Compound	Symmetry	Case	Method	Remark	Result
Ti6CrMn3Ir2	No. 38	-	hybrid DFT (HSE06)	-	calculated energy gap 0.00 eV
Zn2Al7(10-10)	No. 162	16.9 Å slab	DFT (r2SCAN)	-	surface energy per unit area 0.97 J m⁻²
KNaZnSe2	-	slab model of the (001) surface, ≈8-Å-thick layer, indices in the ordered crystal's lattice basis	HISS	-	ionization potential 5.50 eV
face-centered cubic Zr(110)	-	14.2 Å slab	PBEsol+SOC	-	DOS near E_F (about ±0.2 eV) 1.512 states/eV per atom
FePd2Cu(110)	No. 123	5.8 Å slab	hybrid DFT (HSE06)	doubtful: it includes the strain energy of another functional's geometry	surface energy per unit area 1.43 J m⁻²
Au3Cu2Zn3	No. 189	substitutional Ga impurity at the Au site (Ga_Au), site fraction 1/9	DFT (r2SCAN)	-	DOS near E_F (about ±0.4 eV) 0.266 states/eV per atom
Ca2ZnNAs	No. 123	-	hybrid DFT (HSE06)	-	DOS near E_F (about ±0.4 eV) 0.057 states/eV per atom; Voigt–Reuss–Hill shear modulus 57.51 GPa; E_VRH 138.1 GPa; second-order elastic constant C11 149.4 GPa; second-order elastic constant C12 23.10 GPa; second-order elastic constant C13 44.53 GPa
Ba2AuCu(11-20)	No. 160	11.4 Å slab	r2SCAN+D4	-	surface energy per unit area 0.58 J m⁻²
Ta2VO6(11-20)	No. 162	10.3 Å slab	PBEsol+U	-	magnetization M 0.33 μB per atom
Ti3WRu4(11-20)	No. 166	4.3 Å slab	HSE12s	-	calculated energy gap 0.00 eV
La4Pd2Ag5	P-1	neutral Ag vacancy (site 3 of 3), 33-atom cell, from the pure elements	hybrid DFT (HSE06)	doubtful: it includes the strain energy of another functional's geometry	defect formation enthalpy ΔH_f 0.38 eV
Ag4Cu	-	slab model of the (001) surface, approximately 11 Å in thickness, {103}-oriented with respect to the parent tetragonal axes	HISS	-	electron work function 4.07 eV
In4AlP5	No. 119	-	DFT-LDA	-	direction-averaged hole mass m_h (harmonic mean) 0.183 m_e; Voigt–Reuss–Hill shear modulus 35.69 GPa; E_VRH 92.08 GPa; second-order elastic constant C11 129.1 GPa; second-order elastic constant C12 33.67 GPa
Zr3Co2PdAl3	No. 157	-	DFT (r2SCAN)	-	unit-cell parameter a 6.980 Å; unit-cell parameter c 3.476 Å
ZrFeNiSi2	No. 119	-	DFT (PBEsol)	-	unit-cell parameter a 3.713 Å; unit-cell parameter c 9.668 Å; ρ 6.527 g cm⁻³; average nearest-neighbor distance 2.364 Å; minimum atomic pair distance r_min 2.236 Å
GaAl5N3P3	No. 156	-	DFT (r2SCAN)	-	unit-cell parameter a 3.477 Å; unit-cell parameter c 17.15 Å
Lu4SO7	No. 8	-	hybrid DFT (HSE06)	-	electron effective mass 1.43 m_e
Cu2In3Ga	No. 115	neutral interstitial O (O_i), 24-atom host supercell, chemical potentials taken from the elemental phases	r2SCAN+D3(BJ)-ATM	doubtful: it includes the strain energy of another functional's geometry	defect formation enthalpy ΔH_f -1.45 eV
Sr3ScCrO6	R-3c	P substituting for O, 1 in 24	DFT (PBEsol)	not the ground state	ΔE_sub 6.41 eV
Ag2CuAsO4	No. 1	substitutional Hg impurity at the Ag site (Hg_Ag) (8-fold site), site fraction 1/10	DFT (PBEsol)	-	ΔE_sub -0.05 eV
MoTe2	No. 187	nanosheet, number of layers: 2	LAK	doubtful	direction-averaged hole mass m_h (harmonic mean) 0.621 m_e
RbKCuAuCl2Br4	No. 119	-	r2SCANh	-	calculated energy gap 0.88 eV
Nb5Pd4Au	No. 123	-	DFT (PBEsol)	-	ΔH_f -0.30 eV atom⁻¹
ZrGeSeTe3	Cmc21	sheet, 1 layer	r2SCAN+D3(BJ)-ATM	doubtful: it includes the strain energy of another functional's geometry	ΔH_f -0.64 eV atom⁻¹